Computed values

first intermediate in the aqueous cleavage of the Ge-O bond of Ge(OGeH₃)(OH)₂-OGeH₃ (a cluster model of GeO₂) by acid hydrolysis with H₃O⁺, 3 further explicit waters, etchant at 1 mol/L, associative path; at this point: adduct / B3LYP-D4/C-PCM / Ge–O distance to the leaving group: 1.948 Å
third transition state in the aqueous cleavage of the Ge-O bond of GeF3-OSi(OH)3 (a cluster model of a silicate of Ge) by HF, 3 further explicit waters, etchant at 1 mol/L, associative path; at this point: H transfer / B3LYP-D4/C-PCM / Ge–O distance to the leaving group: 1.945 Å / modulus of the imaginary frequency ω_i: 280 cm^-1